First-principles data

- LiGaCl4 (space group P21/c): r²SCAN electron DOS mass mde 0.72 m₀, NC (300 K) 1.5e+19 per cm³, energy separation to the next conduction band 0.26 eV, hole mass 7.3 m₀, hole DOS effective mass 8.1 m₀, VB effective density of states at room temperature 5.8e+20 per cm³
- Co2 Ge2 Zn1 (space group Pmma, #51): r²SCAN minimum cobalt–germanium bond distance d_min 2.35 angstrom, shortest Zn–Zn distance 2.50 angstrom
- Ba1 Sb2 Sr2 (space group P-3m1, #164): r2SCAN+rVV10 magnitude of the Sr quadrupole coupling constant 17.3 MHz, highest-frequency Sr NQR line 2.89 MHz, zz component of the Sb electric-field-gradient tensor in its principal axis system 1.95 ×10²¹ V/m², asymmetry parameter of the electric field gradient at Sb 0.00, magnitude of the Sb quadrupole coupling constant 25.7 MHz, highest-frequency Sb NQR line 7.70 MHz
- Ga6 In1 Zn6 (space group Immm, #71): r²SCAN zz component of the In electric-field-gradient tensor in its principal axis system 7.08 ×10²¹ V/m², asymmetry parameter of the electric field gradient at In 0.15, magnitude of the In quadrupole coupling constant 132 MHz, highest-frequency In NQR line 22.0 MHz
- Zr2Au3Al (space group Fmmm): r²SCAN free-carrier plasma frequency 4.63 eV, RMS Fermi velocity 5.38 ×10⁵ m/s, ρ0λ product 12.9 ×10⁻¹⁶ Ω m², min. plasma freq. 2.76 eV, maximum Drude plasma frequency 6.96 eV, best-axis ρλ 6.01 ×10⁻¹⁶ Ω m²
- Ba1 Fe3 Ge2 (space group P63/mmc, #194): r²SCAN average QTAIM atomic volume of Ba 28.3 Å^3, average QTAIM atomic volume of Fe 13.5 Å^3, average QTAIM atomic volume of Ge 22.6 Å^3
- Ac6 O12 Os1 (space group R-3, #148): r²SCAN magnetisation μ0M 0.070 T
- Sn2 Ti3 V3 (space group Pmm2, #25): r²SCAN atomic volume 16.9 Å³/atom
- Au3 Si1 Sr1 (space group P4/nmm, #129): r²SCAN number of 5d electrons per gold atom in filled states 9.7, centroid of the occupied Au 5d PDOS (EF = 0) -4.99 eV, number of 3p electrons per silicon atom in filled states 3.4, centroid of the occupied Si 3p PDOS (EF = 0) -3.90 eV
- C1 Si1 (space group P3m1, #156): r²SCAN rigidity modulus 202 GPa, Young's modulus 468 GPa, Poisson's ratio ν 0.16, volumetric mass density 3.22 g/cm3, bulk modulus −V(∂P/∂V) 228 GPa, elastic anisotropy (universal index) 0.26 [measured: C1 Si1 (2H, P63mc): density 3.2187 g/cm³ (298 K, from lattice parameters); C1 Si1 (phase not stated): Poisson's ratio 0.19 (298 K); C1 Si1 (α, P63mc): shear modulus 178 GPa (ceramic, 298 K, sintered), Young's modulus 420 GPa (ceramic, pressureless sintered, about 96-99% dense, with sintering additives); C1 Si1 (β (cubic), F-43m): bulk modulus 224 GPa]
- Hf5 Mg1 Pd6 (space group Immm, #71): r²SCAN free-carrier plasma frequency 3.67 eV, RMS Fermi velocity 3.55 ×10⁵ m/s, ρ0λ product 14.4 ×10⁻¹⁶ Ω m², min. plasma freq. 2.73 eV, maximum Drude plasma frequency 4.33 eV, best-axis ρλ 11.0 ×10⁻¹⁶ Ω m²
- Al2SbAs (space group I-42d): r2SCAN+rVV10 minimum aluminum–arsenic bond distance d_min 2.47 angstrom, minimum aluminum–antimony bond distance d_min 2.65 angstrom
- Sc1 Y3 (space group Imm2, #44): r²SCAN m(Sc) 0.56 Bohr magnetons
- As2 La1 Sc1 (space group R-3m, #166): r²SCAN electronic DOS at the Fermi energy 0.087 per eV per atom
- Ca4Pt (space group Pm-3m): r²SCAN imaginary part of the interband dielectric function at 0.5 eV 39, imaginary part of the interband dielectric function at 0.75 eV 50, imaginary part of the interband dielectric function at 1 eV 35, imaginary part of the interband dielectric function at 1.25 eV 24, imaginary part of the interband dielectric function at 1.5 eV 13, imaginary part of the interband dielectric function at 2 eV 5.7
- La1 Mg1 Si2 Zn2 (space group P-3m1, #164): r²SCAN bulk modulus B0 78 GPa
- Ba2 N6 Sr1 Tc2 (space group C2/m, #12): r²SCAN average net Bader charge per Ba atom 1.54 e, average net Bader charge per Sr atom 1.58 e, average net Bader charge per Tc atom 1.51 e, average net Bader charge per N atom -1.28 e
- Cu1 Ge1 Nb1 (space group P4/nmm, #129): r²SCAN imaginary part of the interband dielectric function at 3 eV 16, imaginary part of the interband dielectric function at 5 eV 9.4
- C1 Cl1 N3 Sm2 (space group Cmmm, #65): r²SCAN atomic volume 16.6 Å³/atom
- Ac1 As2 La1 O8 (space group I-4m2, #119): r²SCAN electron mass m* in the basal (ab) plane 0.55 m₀, electron effective mass along [001] 0.49 m₀
- Cl6 K1 Os1 (space group R-3, #148): r2SCAN+rVV10 maximum local spin magnetic moment μ_spin within a sphere 1.59 Bohr magnetons
- Ge2 Ir1 Ru1 (space group Pmc21, #26): r²SCAN Ru 4d partial density of states at the Fermi level per eV per Ru atom 0.49, Ir 5d partial density of states at the Fermi level per eV per Ir atom 0.36, Ge 4s partial density of states at the Fermi level per eV per Ge atom 0.022, Ge 4p partial density of states at the Fermi level per eV per Ge atom 0.13
- Sr2MgPt7P3 (space group I-4m2): r²SCAN number of 5d electrons per platinum atom in filled states 9.0, centroid of the occupied Pt 5d PDOS (EF = 0) -3.56 eV, number of 3p electrons per phosphorus atom in filled states 3.8, centroid of the occupied P 3p PDOS (EF = 0) -4.64 eV
- Br2 C4 K2 N4 Pt1 (space group P21/c, #14): r2SCAN shifted to the HSE06 gap lowest photon energy with direct absorption coefficient α_dir ≥ 1 μm⁻¹ 3.68 eV, computed absorption onset relative to the band gap 0.48 eV, lowest photon energy with direct absorption coefficient α_dir ≥ 10 μm⁻¹ 4.44 eV, optical absorption coefficient for vertical transitions at a wavelength of 589 nm 0.00 per μm, ideal PCE at 0.5 μm absorber thickness (direct transitions only) 0.7 %